Simulation summary

| crystal | symmetry | case | expt. | theory | remark | result |
|---|---|---|---|---|---|---|
| silver metaphosphate | R-3 | - | - | LDA | - | shear modulus (Hill average) 61.12 GPa; Young's modulus (Hill average) 164.1 GPa; elastic constant C11 369.2 GPa; elastic constant C12 141.1 GPa; elastic constant C13 83.43 GPa |
| CHfNTi | P4/mmm | - | - | PET-OMAD-S (machine-learned potential) | - | shear modulus (Hill average) 176.2 GPa; Young's modulus (Hill average) 429.1 GPa; elastic constant C11 500.4 GPa; elastic constant C12 188.7 GPa; elastic constant C13 94.58 GPa; elastic constant C33 527.7 GPa |
| Pb2Se3Sn | P-3m1 | - | - | r2SCAN | - | shear modulus (Hill average) 30.39 GPa; Young's modulus (Hill average) 76.26 GPa; elastic constant C11 90.13 GPa; elastic constant C12 25.76 GPa; elastic constant C13 39.33 GPa |
| Mo6TaZr | Amm2 | - | - | r2SCAN | - | shear modulus (Hill average) 87.84 GPa; Young's modulus (Hill average) 234.1 GPa; Poisson's ratio (Hill average) 0.332; longitudinal speed of sound in a polycrystal 5.721 km/s; transverse speed of sound in a polycrystal 2.867 km/s; elastic Debye temperature 376.3 K |
| HfO6SiZn2 | R3 | - | - | SevenNet-0 (machine-learned potential) | - | shear modulus (Hill average) 93.89 GPa; Young's modulus (Hill average) 247.1 GPa; elastic constant C11 394.1 GPa; elastic constant C12 188.0 GPa; elastic constant C13 149.5 GPa; elastic constant C33 289.6 GPa |
| Rb5RhTeO2 | P4/mmm | - | - | BEEF-vdW | - | shear modulus (Hill average) 9.10 GPa; Young's modulus (Hill average) 23.32 GPa; elastic constant C11 31.79 GPa; elastic constant C12 6.76 GPa; elastic constant C13 11.18 GPa; elastic constant C33 40.23 GPa |
| B1 indium nitride | - | - | InN (P63mc): Debye temperature = 660 K (calorimetric, fit over narrow temperature range, heat capacity Debye fit) | BEEF-vdW | - | shear modulus (Hill average) 93.06 GPa; Young's modulus (Hill average) 231.2 GPa; Poisson's ratio (Hill average) 0.242; longitudinal speed of sound in a polycrystal 5.810 km/s; transverse speed of sound in a polycrystal 3.387 km/s; elastic Debye temperature 473.5 K |
| AlIn4P4Sb | Imm2 | - | - | PBEsol | - | shear modulus (Hill average) 30.10 GPa; Young's modulus (Hill average) 78.09 GPa; Poisson's ratio (Hill average) 0.297; Vickers hardness (empirical estimate) 4.546 GPa; longitudinal speed of sound in a polycrystal 4.712 km/s |
| Al3Cu2Lu | P6/mmm | - | - | PET-OMat-S (machine-learned potential) | - | shear modulus (Hill average) 66.81 GPa; Young's modulus (Hill average) 163.2 GPa; elastic constant C11 170.4 GPa; elastic constant C12 48.70 GPa; elastic constant C13 59.79 GPa; elastic constant C33 209.0 GPa |
| CaGe2Rh3 | P6/mmm | - | - | HSE06 | - | shear modulus (Hill average) 82.62 GPa; Young's modulus (Hill average) 210.0 GPa; elastic constant C11 235.0 GPa; elastic constant C12 71.53 GPa; elastic constant C13 121.8 GPa; elastic constant C33 313.4 GPa |
| As2BaNb | R-3m | - | - | PET-OMAD-S (machine-learned potential) | - | shear modulus (Hill average) 43.34 GPa; Young's modulus (Hill average) 110.0 GPa; elastic constant C11 127.3 GPa; elastic constant C12 36.48 GPa; elastic constant C13 63.63 GPa; elastic constant C33 139.2 GPa |
| LaCsSe2 | R-3m | - | - | PET-OMat-S (machine-learned potential) | - | shear modulus (Hill average) 17.91 GPa; Young's modulus (Hill average) 44.94 GPa; elastic constant C11 57.74 GPa; elastic constant C12 18.19 GPa; elastic constant C13 17.46 GPa; elastic constant C33 52.89 GPa |
| rubidium oxide | Fm-3m | constrained to the K2O lattice | - | LDA | - | shear modulus (Hill average) 21.36 GPa; Young's modulus (Hill average) 58.45 GPa; elastic constant C11 135.8 GPa; elastic constant C12 43.12 GPa; elastic constant C44 11.96 GPa |
| Co9FePd2 | P3m1 | - | - | EAM (force field) | - | shear modulus (Hill average) 55.33 GPa; Young's modulus (Hill average) 150.0 GPa; elastic constant C11 247.4 GPa; elastic constant C12 154.4 GPa; elastic constant C13 115.8 GPa; elastic constant C33 292.4 GPa |
| AsTiV | P-62m | - | - | MACE-MPA-0 (machine-learned potential) | - | shear modulus (Hill average) 79.93 GPa; Young's modulus (Hill average) 206.0 GPa; elastic constant C11 252.6 GPa; elastic constant C12 115.5 GPa; elastic constant C13 116.8 GPa; elastic constant C33 257.5 GPa |
| CoRh | P4/nmm | - | - | MACE-MPA-0 (machine-learned potential) | - | shear modulus (Hill average) 115.8 GPa; Young's modulus (Hill average) 298.1 GPa; elastic constant C11 408.0 GPa; elastic constant C12 102.8 GPa; elastic constant C13 190.5 GPa; elastic constant C33 316.3 GPa |
| V5CrMn6 | Immm | - | - | MACE-MPA-0 (machine-learned potential) | - | shear modulus (Hill average) 95.69 GPa; Young's modulus (Hill average) 251.0 GPa; Poisson's ratio (Hill average) 0.312; longitudinal speed of sound in a polycrystal 6.861 km/s; transverse speed of sound in a polycrystal 3.589 km/s; elastic Debye temperature 524.2 K |
| americium(III) chloride | P6_3/m | - | - | PBEsol | - | shear modulus (Hill average) 20.89 GPa; Young's modulus (Hill average) 53.07 GPa; elastic constant C11 55.37 GPa; elastic constant C12 19.93 GPa; elastic constant C13 33.29 GPa; elastic constant C33 73.89 GPa |
| TiRuNi3In3 | Amm2 | - | - | MACE-MPA-0 (machine-learned potential) | - | shear modulus (Hill average) 39.81 GPa; Young's modulus (Hill average) 108.2 GPa; Poisson's ratio (Hill average) 0.360; longitudinal speed of sound in a polycrystal 4.498 km/s; transverse speed of sound in a polycrystal 2.106 km/s; elastic Debye temperature 283.2 K |
| GeMgS2 | P4/mmm | - | - | GAM | - | shear modulus (Hill average) 41.63 GPa; Young's modulus (Hill average) 100.7 GPa; elastic constant C11 116.0 GPa; elastic constant C12 29.55 GPa; elastic constant C13 27.98 GPa |
| GaNiTa | P-62m | - | - | SevenNet-l3i5 (machine-learned potential) | doubtful: it relaxed to a cell whose proportions differ from the given one's by over 8% | shear modulus (Hill average) 36.77 GPa; Young's modulus (Hill average) 103.5 GPa; elastic constant C11 208.9 GPa; elastic constant C12 160.3 GPa; elastic constant C13 181.8 GPa; elastic constant C33 245.3 GPa |
| MgO6Sc2Si | R-3 | - | - | SevenNet-0 (machine-learned potential) | - | shear modulus (Hill average) 87.16 GPa; Young's modulus (Hill average) 222.1 GPa; elastic constant C11 325.7 GPa; elastic constant C12 136.3 GPa; elastic constant C13 72.68 GPa; elastic constant C33 277.0 GPa |
| Cl6GaSb | R-3 | - | - | SevenNet-0 (machine-learned potential) | - | shear modulus (Hill average) 14.79 GPa; Young's modulus (Hill average) 33.78 GPa; elastic constant C11 30.95 GPa; elastic constant C12 -0.89 GPa; elastic constant C13 11.32 GPa; elastic constant C33 45.67 GPa |
| CaGaP2O8 | C2/m | - | - | MACE-MPA-0 (machine-learned potential) | - | shear modulus (Hill average) 37.35 GPa; Young's modulus (Hill average) 93.85 GPa; Poisson's ratio (Hill average) 0.257; longitudinal speed of sound in a polycrystal 5.900 km/s; transverse speed of sound in a polycrystal 3.376 km/s; elastic Debye temperature 479.2 K |